Computed values

Crystal & Symmetry & Theory & Result \\
\hline
ordered Mg₂Sn₀.₇₅Si₀.₂₅ & Pm-3m, No. 221 & r2SCAN & elastic constant (C11) 96.7 GPa; elastic constant (C12) 24.8 GPa; elastic constant (C44) 41.9 GPa \\
Ag₂Ir₃O₈ (silver iridium oxide) & C2/m, No. 12 & r2SCAN & elastic constant (C11) 66.1 GPa; elastic constant (C12) 61.5 GPa; elastic constant (C13) 72.9 GPa; elastic constant (C22) 251 GPa; elastic constant (C23) 116 GPa; elastic constant (C33) 255 GPa \\
Pd-Au-Zn compound PdAu₄Zn₅ & P4/mmm, No. 123 & r2SCAN & elastic constant (C11) 145 GPa; elastic constant (C12) 137 GPa; elastic constant (C13) 138 GPa; elastic constant (C33) 144 GPa; elastic constant (C44) 54.8 GPa; elastic constant (C66) 59.8 GPa \\
Ba₃Mn₂MoO₉ (barium manganese molybdenum oxide) & P-3m1, No. 164 & r²SCAN+U & elastic constant (C11) 260 GPa; elastic constant (C12) 92.2 GPa; elastic constant (C13) 73.9 GPa; elastic constant (C33) 277 GPa; elastic constant (C44) 65.0 GPa; elastic constant (C14) 25.0 GPa \\
SrY₂IrO₆ (strontium yttrium iridium oxide) & P2₁/c, No. 14 & r2SCAN & elastic constant (C46) 4.4 GPa \\
Ca-Ir-Ga compound Ca₂IrGa₆ & C2/m, No. 12 & r2SCAN & elastic constant (C11) 127 GPa; elastic constant (C12) 32.3 GPa; elastic constant (C13) 67.0 GPa; elastic constant (C22) 153 GPa; elastic constant (C23) 74.0 GPa; elastic constant (C33) 130 GPa \\
Bi₅Cu₂O₁₂ (bismuth copper oxide) & C2/m, No. 12 & r2SCAN & elastic constant (C11) 210 GPa; elastic constant (C12) 107 GPa; elastic constant (C13) 99.7 GPa; elastic constant (C22) 212 GPa; elastic constant (C23) 99.2 GPa; elastic constant (C33) 185 GPa \\
Ta-Pd-Pt compound TaPd₃Pt₄ & I4/mmm, No. 139 & r2SCAN & elastic constant (C11) 321 GPa; elastic constant (C12) 191 GPa; elastic constant (C13) 191 GPa; elastic constant (C33) 317 GPa; elastic constant (C44) 103 GPa; elastic constant (C66) 118 GPa \\
MgPd3Au2 & Cmmm & r2SCAN & elastic constant (C11) 191 GPa; elastic constant (C12) 108 GPa; elastic constant (C13) 144 GPa; elastic constant (C22) 189 GPa; elastic constant (C23) 138 GPa; elastic constant (C33) 182 GPa \\
Zr-Au-In compound Zr₆AuIn & Pm-3, No. 200 & r2SCAN & elastic constant (C11) 219 GPa; elastic constant (C12) 57.8 GPa; elastic constant (C44) 47.4 GPa \\
Ca₄Mn₂O₇ (calcium manganese oxide) & Cmce, No. 64 & r²SCAN+U & elastic constant (C44) 73.2 GPa; elastic constant (C55) 83.3 GPa; elastic constant (C66) 76.6 GPa \\
La-Sc-Mg compound La₂ScMg₅ & I4/mmm, No. 139 & r2SCAN & elastic constant (C11) 75.8 GPa; elastic constant (C12) 0.4 GPa; elastic constant (C13) 34.9 GPa; elastic constant (C33) 53.0 GPa; elastic constant (C44) 39.6 GPa; elastic constant (C66) 4.9 GPa \\